Calculated properties

Task: estimate the LDA result for HgTe (space group F-43m) (-3% biaxial strain in the (001) plane).
Answer: min. optical phonon freq. at Γ (imag. as negative) 118.4 cm-1

Task: estimate the revTPSS result for Mg3Hg2O5 (space group Immm) (remark: doubtful: it includes the strain energy of another functional's geometry).
Answer: ΔHf -1.68 eV per atom

Q: What does HSE06 give for ordered NaCd0.5Zn1.5Al0.5Ga0.5Se4 (space group P1)?
A: The calculated minimum direct band gap is 2.490 eV and the mh* (harmonic average over directions) is 0.505 m0.

Measurements on AgGaSe2 (I-42d) find a formation enthalpy of -239.4 kJ/mol (298 K, EMF).
Task: estimate the r2SCAN result for silver gallium selenide (space group Amm2).
Answer: ΔHf -0.28 eV per atom

Q: What does HSE06 give for SrFe2O6 (space group P-31m) (on the lattice of SrRu2O6)?
A: The magnetic moment per atom is 0.67 μ_B/atom.

Q: What does PBEsol give for InAl4As3Sb2 (space group Imm2) (remark: doubtful)?
A: The ε(0) is 13.8.

Task: estimate the PBEsol+D3(BJ) result for InAl2SbAs2 (space group Cm).
Answer: electron effective mass 0.06 m0

Q: What does r2SCAN+D3(BJ) give for NbOCl2Br (space group C2/m) (at 2 GPa)?
A: The first-shell O bond distance (max.) is 1.904 Å and the volume change is -8.673 %.

Task: estimate the SCAN+rVV10 result for HfCuGa (space group P-6m2).
Answer: ΔHf -0.51 eV per atom

Task: estimate the MS-B86bl result for ZrNi4In (space group F-43m).
Answer: volume per atom 13.5 Å^3/atom

Task: estimate the r2SCAN result for Cu2CdSnS2Se2 (space group Fmm2).
Answer: calculated band-gap energy 0.19 eV

Task: estimate the r2SCAN+D4 result for ordered MgSe0.25Te0.75 (space group I-42m) (+1.6% biaxial strain in the (001) plane).
Answer: average electronic part of the relative permittivity 4.831, long-wavelength index of refraction (isotropic average) 2.198 and linear birefringence (e-ray index minus o-ray index) -0.009

Task: estimate the PBEsol result for WCo3Si4 (space group R3) (remark: without LO-TO splitting).
Answer: ω_max(Γ) 448 cm-1

Task: estimate the MACE-MPA-0 (machine-learned potential) result for ZrPd3Au2 (space group Cmmm) (+2% biaxial strain in the (001) plane) (remark: without LO-TO splitting).
Answer: ω_max(Γ) 173 cm-1

Task: estimate the r2SCAN result for Ag3InGa2O6 (space group C2/m).
Answer: electron effective mass 0.33 m0

Task: estimate the PET-OMat-S+D3(BJ) (machine-learned potential) result for ordered In0.25Ga0.25Al0.5Sb (space group P-42m).
Answer: ΔHf -0.05 eV per atom

Task: estimate the r2SCAN+D3(BJ) result for RbMgRhCl6 (space group P312).
Answer: ε(0) 5.0

Q: What does PBEsol give for ordered Ga2Te1.5Se1.5 (space group P1) (at 4 GPa)?
A: The calculated minimum direct band gap is 0.835 eV.

Task: estimate the MACE-MPA-0 (machine-learned potential) result for Mg2BeSe3 (space group Cc).
Answer: volume per atom 23.6 Å^3/atom

Task: estimate the r2SCAN result for CoPt8 (space group I4/mmm).
Answer: elastic stiffness c13 218.2 GPa, elastic stiffness c33 340.6 GPa, elastic stiffness c44 109.9 GPa, largest local magnetic moment (spin contribution) 2.339 Bohr magnetons, Hill-averaged Poisson ratio 0.348 and longitudinal wave velocity of the polycrystalline aggregate 4.335 km/s

Q: What does HSE06 give for Ga3Al2P2Sb3 (space group R3m) (+1% biaxial strain in the (0001) plane)?
A: The volume per atom is 25.8 Å^3/atom.

Q: What does r2SCAN give for ordered In0.6Al0.4P0.4As0.6 (space group R3m)?
A: The calculated minimum direct band gap is 0.930 eV.

Task: estimate the PBEsol+D3(BJ) result for SnGe2SiSe8 (space group P-4).
Answer: electron effective mass 0.75 m0

Task: estimate the WC result for CsVOCl4 (space group C2).
Answer: ΔHf -1.66 eV per atom

Q: What does PET-OMat-S (machine-learned potential) give for In2B2N2SbAs (space group Cm)?
A: The polycrystalline shear modulus in the Voigt-Reuss-Hill approximation is 44.91 GPa, the aggregate Young's modulus Y (VRH) is 116.0 GPa, the Hill-averaged Poisson ratio is 0.291, the longitudinal wave velocity of the polycrystalline aggregate is 5.051 km/s, the vt (polycrystal) is 2.741 km/s and the θD^el is 357.5 K.

Task: estimate the CAM-B3LYP result for YHBr2 (space group P63/mmc).
Answer: calculated band-gap energy 7.55 eV

Q: What does PET-OMat-S (machine-learned potential) give for D022 TaNi3 (-1.2% biaxial strain in the (001) plane)?
A: The min. optical phonon freq. at Γ (imag. as negative) is 153.8 cm-1.

Q: What does HSE06+D3 give for BrCl (space group Cmcm) (-1% biaxial strain in the (100) plane)?
A: The first-shell Cl bond distance (max.) is 2.369 Å.

Q: What does r2SCAN give for MgSc2Se2Te2 (space group P1) (on the lattice of MgGa2Se2Te2)?
A: The min. optical phonon freq. at Γ (imag. as negative) is 55.51 cm-1, the average electronic part of the relative permittivity is 6.359 and the long-wavelength index of refraction (isotropic average) is 2.522.

Task: estimate the r2SCAN result for KGaSi (space group P63/mmc).
Answer: ΔHf -0.19 eV per atom

Q: What does rev-vdW-DF2 give for CaV2O6 (space group C2/m) (-1% uniaxial strain along [001])?
A: The volume per atom is 13.9 Å^3/atom.

Task: estimate the rev-vdW-DF2 result for AuAsS2 (space group Cm).
Answer: density of states within about 0.2 eV of the Fermi energy 0.159 states/eV per atom and Fermi velocity averaged over the Fermi surface 2.879 10⁵ m/s